Crystal, Space group, Case, Method, Remark, Result, experiment
rhombohedral BiFeO3, R3c, +2% uniaxial strain along [0001], LDA+U, not the ground state, largest local magnetic moment (spin contribution) 4.118 μB, "unstrained BiFeO3 (R3c): ordered moment 3.8 μB (for Fe, approximate)"
KFeHf2F11, Cm, -, PBE+U, -, largest local magnetic moment (spin contribution) 3.800 μB, -
lead iron oxide (PbFe4O7), "C2/c, monoclinic", -, r2SCAN meta-GGA, -, largest local magnetic moment (spin contribution) 3.910 μB, -
AuNi2, I4/mmm, spins alternating (100) planes, DFT (PBEsol), -, largest local magnetic moment (spin contribution) 0.000 μB; E − E(FM start) 18.77 meV per Ni atom, -
EuRu4Ni5Si4, I4/mcm, -, PBE+U, -, largest local magnetic moment (spin contribution) 6.670 μB, -
manganese fluoride (MnF2), "P42/mnm, tetragonal", on the lattice of NiF2, DFT (PBE), doubtful: it relaxed to a cell whose proportions differ from the given one's by over 8%, largest local magnetic moment (spin contribution) 4.364 μB, "unstrained MnF2 (rutile, P42/mnm): ordered moment 5 μB (for Mn)"
Rb3CrO3, P213, -, r2SCAN meta-GGA, -, largest local magnetic moment (spin contribution) 2.680 μB, -
lanthanum bismuth iron oxide (LaBiFe2O6), "R3, rhombohedral", -1.6% biaxial strain in the (0001) plane, HSE06 hybrid DFT, -, largest local magnetic moment (spin contribution) 4.027 μB, -